Within PBEsol, the (110) face of monoclinic SnCuSbSe3 (No. 11) (10.7 Å thin film) is found to have a CBM depth below vacuum of 4.06 eV.
Within PBEsol, the (001) face of monoclinic InWO4 (No. 14) (10.6 Å thin film) is found to have a CBM depth below vacuum of 4.95 eV.